First-principles data

An ordered alloy with gallium at a site fraction x = 1/4 on the aluminum sublattice of aluminum nitride (P6_3mc) (wurtzite, charge-neutral Al3GaN4 cell, space group P3m1, Ga occupying entire (0001) planes, (10-10)[-12-10] shear with all other stress components relaxed) was studied in PBEsol (remark: not checked against measurements; earlier instabilities weren't tested), where its ideal shear strength τ_max (first peak of true stress vs. strain) equals 17.6 GPa, its critical engineering shear strain at the stress peak equals 23.3 % and its ideal shear strength change (τ_alloy − τ_host)/τ_host equals 4.8 %.
Al-substituted 4H-SiC (P63mc, 2.08% of Si atoms replaced, dopant density 1.0×10²¹ cm⁻³) (ordered array of neutral impurities on hexagonal (h) sites, 4 nearest-neighbor C, pure host's r2SCAN lattice, local symmetry 3m, spin-orbit coupling neglected) was studied in r2SCAN (remark: not checked against measurements; another form is close in energy, and other methods may prefer it), where its Fermi level depth below the valence band maximum (undoped host, rigid-band approximation, same hole concentration) equals 0.163 eV and its density of states at the Fermi energy for a rigid-band model of the pristine host with equal hole density equals 9.3e+21 per eV per cm³.
Within r2SCAN, an O vacancy with added F near the interface of amorphous HfO2 on amorphous In3GaZn2O8 (0.5 Å into the amorphous In3GaZn2O8 from interface 1) (remark: one site in one model; shallow levels aren't counted) is found to have an equilibrium charge state over the entire bandgap of amorphous In3GaZn2O8 of 1 e.
Sn at the Dy position in cubic dysprosium oxide (Wyckoff 8a site, 6-fold coordinated by O, mean neighbour distance 2.28 Å) was studied in r2SCAN with HSE06 band edges (remark: such peaks were too low in GaN; this method missed its lab check on levels), where its luminescence peak if a centre of charge -1 captures a hole radiatively equals 2.36 eV.
the reaction cyclo[C(CHC)CHCHCHCH]* → CHCHCHC(CH)CHC* on Rh(111) precovered with 4.0 CO per nm² (1.01 nm² cell) was studied in optB88-vdW//rev-vdW-DF2 (remark: not checked against measurements), where its reaction energy relative to isolated adsorbed species, without coadsorbate interactions equals 0.74 eV.
A Zn atom (bonded to 4 O; 3.70 Å from the defect) at an O vacancy holding two H (charge +2; as one H on metal and a hydroxyl; the missing O was bonded to 1 Ga and 3 Zn; nearest metals Ga at 1.7 Å, Zn at 2.0 Å, Zn at 2.1 Å, Zn at 2.4 Å and Ga at 3.3 Å) in amorphous multicomponent oxide with In, Ga and Zn cations in a mole ratio of 1:3:6 was studied in r2SCAN (remark: not checked against measurements; a learned potential made the glass; includes a lasting rearrangement of the glass; without the cell's charged background, about 0.2 eV higher per unit of positive charge; with the core hole its sign may differ), where its initial-state Zn 1s core-level binding energy shift relative to the Zn average in the defect-free film equals -0.03 eV and its Zn 1s binding energy shift in the initial-state approximation, relative to the same atom without the defect equals 0.22 eV.
Within HSE06, Li_In in bixbyite indium oxide (Ia-3) (charge -1, spin 1/2, on the In site with 6 O at a mean 2.19 Å, about C1 symmetry, nucleus: In with 6 O at 2.13 to 2.28 Å, 4.77 Å from the atom with the most spin) (remark: this charge is never the stable one) is found to have a NQCC of ¹¹⁵In of -95.1 MHz, a η_EFG of 0.88, an atomic spin population (Voronoi partitioning) of 0.000 electrons, an integrated s spin density inside the atomic PAW sphere of -0.001 electrons and a Nd↑ − Nd↓ in the atom's PAW sphere of 0.002 electrons.
the gas-phase addition Nb((CH3)3CN)(N(CH3)2)3 + H2 → NbH((CH3)3CNH)(N(CH3)2)3 was studied in PW6B95-D3(BJ)//ωB97X-D3(BJ) (remark: not checked against measurements), where its activation enthalpy ΔH‡ at 298 K for the singlet pathway from isolated reactants equals 131.8 kJ/mol.
Within PBEsol, interstitial B in rhombohedral LaAlO3 (R-3c) (in the lowest form on its migration path) (remark: rough, as the host's stress is far from linear; a rival form or path lies close; depends on the cell's size; not checked against measurements) is found to have a lowest eigenvalue of the elastic dipole tensor in charge state +3, with the Fermi level at the VBM (positive for lattice expansion) of 5.4 eV, an elastic dipole tensor, middle principal component, q = +3, EF at VBM, positive if the defect expands the lattice of 13.6 eV and a highest principal component of the elastic dipole tensor, P_max (charge state +3, Fermi level at the valence band maximum, positive for expansion of the host) of 37.1 eV.
Sb_P in As1 In4 P3 (P-43m) (atomically ordered alloy) was studied in DD-RSH-CAM, where its nearest-neighbour Sb–In distance, charge state 0 equals 2.76 Å and its distance of the Sb atom from the lattice site, charge 0 equals 0.00 Å.
Within DD-r2SCAN, interstitial H in MgO (Fm-3m) (in its lowest form at each charge) (remark: not checked against measurements) is found to have a one third of the trace of the isotropic elastic dipole tensor, Tr(P)/3, in the -1 charge state with the Fermi energy at the valence-band edge (positive if the defect expands the lattice) of 12.4 eV.
Zn_Si–Cu_i in diamond cubic silicon (Fd-3m) (global-minimum configuration found for each charge state) was studied in r2SCAN, where its P_min (q = 0), lowest principal value of the elastic dipole tensor Pij (P > 0 for expansion) equals -1.1 eV, its middle principal value of the elastic dipole tensor Pij at q = 0 (positive = expands the crystal) equals 4.8 eV and its maximum eigenvalue of the elastic dipole tensor Pij for q = 0 (positive = expansive) equals 8.2 eV.